First-principles data

GaNb(PO4)2(SO4) (space group Cc) by hybrid DFT (HSE06) -> computed least direct gap 4.38 eV, computed band gap with spin-orbit coupling 4.37 eV
Ba2CaAl2Ge2 (space group Immm) by DFT (r2SCAN) -> computed band gap 0.00 eV
La2Au3Ge5 (space group Ibam) by DFT (r2SCAN) -> electrons per atom (filled shells, Ge 4s) 1.5, band centre from the Fermi level (filled shells, Ge 4s) -8.86 eV, electrons per atom (filled shells, Ge 4p) 2.8, band centre from the Fermi level (filled shells, Ge 4p) -3.83 eV
K2CdCl4 (space group Pbam) by r²SCAN+rVV10 -> electron density of states mass 0.48 m_e, effective density of conduction states at 300 K 8.4e+18 per cm³, distance to the next conduction band 0.73 eV, hole mass 3.2 m_e, hole density of states mass 3.6 m_e, effective density of valence states at 300 K 1.7e+20 per cm³
KLaTe4 (space group P4/nbm) by r²SCAN+rVV10 -> computed least direct gap with spin-orbit coupling 1.28 eV
ε-Cu3Sn (space group Pmmn) by DFT (r2SCAN) -> states at Fermi level with spin-orbit coupling 0.26 per eV per atom
C13H13NO2 (space group Cc) by r²SCAN+rVV10 -> energy above hull 212 meV/atom, cohesive energy 4.99 eV/atom, density 1.48 g/cm³
TiNi2Ga2 (space group Pmmn) by DFT (r2SCAN) -> wavelength (dip in reflectance) 600 nm, reflectance (dip in reflectance) 47 %
Zr2RhAu3 (space group P4mm) by DFT (r2SCAN) -> elastic constant (C11) 185 GPa, elastic constant (C12) 180 GPa, elastic constant (C13) 125 GPa, elastic constant (C33) 295 GPa, elastic constant (C44) 59.6 GPa, elastic constant (C66) 106 GPa
RuOsP4 (space group P2/m) by DFT (r2SCAN) -> mean electron effective mass 0.78 electron masses
NiIrSe4 (space group C2/m) by r²SCAN+rVV10 -> mean Bader basin volume (Ni) 10.7 Å³, mean Bader basin volume (Ir) 17.1 Å³, mean Bader basin volume (Se) 21.7 Å³
BiAlTaO6 (space group P312) by DFT (r2SCAN) -> mean Bader basin volume (Bi) 15.5 Å³, mean Bader basin volume (Al) 3.2 Å³, mean Bader basin volume (Ta) 8.9 Å³, mean Bader basin volume (O) 13.2 Å³
La8Rh5Ir (space group I-4) by DFT (r2SCAN) -> resistivity times mean free path along worst axis 27.8 ×10⁻¹⁶ Ω m²
MgPtZn3 (space group Cmcm) by DFT (r2SCAN) -> unscreened plasma energy of free electrons 6.09 eV, least unscreened plasma energy over polarisations 5.72 eV, lowest plasmon 11.96 eV, plasmonic quality −ε1/ε2 at 633 nm 0.87, sunlight absorbed by an opaque piece 27 %, daylight through a 10 nm film 25 %
Sr2Rh2Al (space group C2/c) by DFT (r2SCAN) -> mean interband ε2 from 800 to 2500 nm 25
MgZrPdAg (space group F-43m) by DFT (r2SCAN) -> states at the Fermi level per eV per atom of its element (Zr 4d) 1.78, states at the Fermi level per eV per atom of its element (Pd 4d) 0.26, states at the Fermi level per eV per atom of its element (Ag 4d) 0.11
Cs3BaPb2Cl9 (space group P-3m1) by hybrid DFT (HSE06) -> computed least direct gap 4.17 eV, computed band gap with spin-orbit coupling 3.19 eV, computed least direct gap with spin-orbit coupling 3.19 eV
CuNpF6 (space group P-1) by DFT (r2SCAN) -> formation energy -3.14 eV per atom
Ba7Ir6O19 (space group C2/m) by r²SCAN shifted to the HSE06 gap -> refractive index at 589 nm (at 5° from a) 2.82, refractive index at 589 nm (along b) 1.49, refractive index at 589 nm (nearly perpendicular to the ab plane) 2.23
Ag2In2GeS6 (space group Cc) by r²SCAN shifted to the HSE06 gap -> refractive index at long wavelengths 2.41, electronic permittivity 5.82, refractive index at 589 nm 2.60, birefringence at long wavelengths 0.034, birefringence at 589 nm 0.047, onset of direct absorption at 1 per μm 2.31 eV
La6BiAs2Te3 (space group C2/m) by r²SCAN+rVV10 -> volume 32.7 Å³ per atom
Fe3Pd4Au (space group Pmma) by DFT (r2SCAN) -> volume 14.4 Å³ per atom
Cs6AuBr2Cl3 (space group C2/m) by r²SCAN+rVV10 -> electron density of states mass 1.2 m_e, effective density of conduction states at 300 K 3.5e+19 per cm³, distance to the next conduction band 0.27 eV, hole mass 5.8 m_e, hole density of states mass 6.1 m_e, effective density of valence states at 300 K 3.8e+20 per cm³
Sc5Mg24 (space group I-43m) by DFT (r2SCAN) -> net magnetic moment 0.06 μB per atom
Ca2GaN (space group P21/m) by DFT (r2SCAN) -> interband ε2 (0.5 eV) 22, interband ε2 (0.75 eV) 7.1, interband ε2 (1 eV) 3.2, interband ε2 (1.25 eV) 3.6, interband ε2 (1.5 eV) 3.4, interband ε2 (2 eV) 3.6
Ho6Ni2Ga (space group Immm) by DFT (r2SCAN) -> resistivity times mean free path along worst axis 40.2 ×10⁻¹⁶ Ω m²
ScAg7 (space group Fm-3m) by DFT (r2SCAN) -> states at the Fermi level per eV per atom of its element (Sc 3d) 0.85, states at the Fermi level per eV per atom of its element (Ag 4d) 0.039
CsNH2SO3 (space group Pnma) by DFT (r2SCAN) -> hole mass (along a) 31 m_e, hole mass (along b) 36 m_e
Y2GeSi2 (space group Immm) by DFT (r2SCAN) -> interband ε2 (0.5 eV) 50, interband ε2 (0.75 eV) 39, interband ε2 (1 eV) 36, interband ε2 (1.25 eV) 32, interband ε2 (1.5 eV) 29, interband ε2 (2 eV) 22
K3Ca2MoO6 (space group C2/m) by r²SCAN+U -> mean electron effective mass 8.50 electron masses
Rb4Ce3YS8 (space group R-3m) by r²SCAN+rVV10 -> magnetisation 0.025 T
C18H16CdN14O2 (space group P-1) by r²SCAN+rVV10 shifted to the HSE06 gap -> onset of direct absorption at 1 per μm 4.34 eV, computed onset above band gap 0.05 eV, onset of direct absorption at 10 per μm 4.34 eV, direct absorption at 589 nm 0.00 per μm, efficiency of an ideal solar cell 0.5 μm thick by direct absorption 0.0 %